HSE06 run on (001)Ge/GeO2 structure, Ge atom (bonded to 3 O at 1.75 to 1.77 Å and 1 Ge at 2.51 Å; 1.4 Å from the defect's centre; 2.9 Å into the amorphous GeO2 from the interface) at an O vacancy (charge 0; 1.5 Å into the amorphous GeO2 from the interface) in a stack (remark: one small model of the interface) finished: germanium partial atomic charge (IAO scheme, ground state) = 1.29 e